Calculations on ordered Na₂AgBr₂.₅Cl₀.₅ (Cmmm) with r2SCAN+D3(BJ)-ATM (remark: doubtful: it includes the strain energy of another functional's geometry) yield a formation energy per atom of -1.51 eV atom⁻¹.
Calculations on LiS₂Sc (R3̄m) with PBEsol yield a formation energy per atom of -1.63 eV atom⁻¹.
With PBEsol, we obtain for BaCdSb₂Sr (Cm) a formation energy per atom of -0.87 eV atom⁻¹.
With HSE06, we obtain for Be₃HgS₂Te₂ (P3m1) a formation energy per atom of -0.53 eV atom⁻¹.
Calculations on AgCdAsO4 (I-4) with HSE06 yield a formation energy per atom of -1.05 eV atom⁻¹.
Calculations on AlBiO4 (Cmmm) with r2SCAN yield a formation energy per atom of -1.88 eV atom⁻¹.
With PET-OMat-S (machine-learned potential), we obtain for ordered SrAuP₀.₅As₀.₅ (P6̄m2) a formation energy per atom of -0.91 eV atom⁻¹.
With rSCAN, we obtain for Mo₆PtSn (Pm3̄) (remark: doubtful: it includes the strain energy of another functional's geometry) a formation energy per atom of -0.04 eV atom⁻¹.
When P2SiZn (I-42d) is measured, the formation enthalpy is -123.9 kJ/mol, or -0.321 eV/atom. Calculations on chalcopyrite-type P₂SiZn with PBEsol yield a formation energy per atom of -0.32 eV atom⁻¹.
Calculations on Sc₂VZn (P4/mmm) with PBEsol (remark: not the ground state; doubtful) yield a formation energy per atom of 0.01 eV atom⁻¹.
Calculations on ordered W₀.₇₅Mo₀.₂₅C (P6̄m2) with PET-OMat-S (machine-learned potential) yield a formation energy per atom of -0.19 eV atom⁻¹.
With PET-OMat-S+D3(BJ) (machine-learned potential), we obtain for half-Heusler PtSnTi a formation energy per atom of -0.83 eV atom⁻¹.
With PET-MAD-S 1.6 (machine-learned potential), we obtain for AlMo₂Rh (Pmmm) a formation energy per atom of -0.25 eV atom⁻¹.
With PET-OMat-S (machine-learned potential), we obtain for Ga₃PdSr₂ (P6̄m2) a formation energy per atom of -0.57 eV atom⁻¹.
With PBEsol, we obtain for ordered Sn₀.₁₈₇₅Si₀.₃₁₂₅Ge₀.₅ (R3m) a formation energy per atom of 0.08 eV atom⁻¹.
Calculations on ordered Mg₀.₄Zn₀.₆S₀.₈Se₀.₂ (I4̄m2) with r2SCAN yield a formation energy per atom of -1.21 eV atom⁻¹.
With MACE-MPA-0 (machine-learned potential), we obtain for W4MoN5 (P-6m2) a formation energy per atom of -0.29 eV atom⁻¹.
With HSE06, we obtain for MoRu₄Ti₃ (P4/mmm) (remark: doubtful: it includes the strain energy of another functional's geometry) a formation energy per atom of -0.69 eV atom⁻¹.
Calculations on Cl₃FH₂Na₂ (Pm) with r2SCAN+D3(BJ)-ATM yield a formation energy per atom of -1.62 eV atom⁻¹.
With LDA, we obtain for Ba₂O₆ScTa (Amm2) (remark: doubtful: it includes the strain energy of another functional's geometry) a formation energy per atom of -3.66 eV atom⁻¹.
In the lab, CCaN2 (R-3m) shows a formation enthalpy of -83.8 kcal/mol (298 K). Calculations on CCaN₂ (R3̄m) with PET-OMAD-S (machine-learned potential) yield a formation energy per atom of -0.96 eV atom⁻¹.
Calculations on CrMo₂O₆V (R3) with LDA yield a formation energy per atom of -2.27 eV atom⁻¹.
With LDA, we obtain for NSc₂ (I4₁/amd) a formation energy per atom of -1.58 eV atom⁻¹.
With PET-MAD-S 1.6 (machine-learned potential), we obtain for ordered Ga₀.₆Al₀.₄P₀.₂As₀.₈ (R3m) a formation energy per atom of -0.52 eV atom⁻¹.
Calculations on ordered CuIn₀.₅Ga₀.₅Te₂ (I4̄) with r2SCAN+D3(BJ) (remark: doubtful: it includes the strain energy of another functional's geometry) yield a formation energy per atom of -0.32 eV atom⁻¹.
Calculations on ordered W₀.₅Mo₀.₅N (Amm2) with r2SCAN yield a formation energy per atom of -0.30 eV atom⁻¹.
With LDA, we obtain for double perovskite Sr2AlTaO6 (Fm-3m) (remark: doubtful: it includes the strain energy of another functional's geometry) a formation energy per atom of -3.59 eV atom⁻¹.
With revTPSS, we obtain for Ba3S2Se (P-3m1) a formation energy per atom of -2.21 eV atom⁻¹.
With MACE-MPA-0 (machine-learned potential), we obtain for NbRuIrMo (Pmmm) a formation energy per atom of -0.21 eV atom⁻¹.
Calculations on CdSb₂ (P4₃2₁2) with PET-OMAD-S+D3(BJ) (machine-learned potential) yield a formation energy per atom of 0.16 eV atom⁻¹.
Calculations on Sc2TiGeN (P4/mmm) with BEEF-vdW (remark: doubtful: it includes the strain energy of another functional's geometry) yield a formation energy per atom of -1.03 eV atom⁻¹.
Calculations on HgSn2ZnS4 (C2/m) with PBEsol yield a formation energy per atom of -0.39 eV atom⁻¹.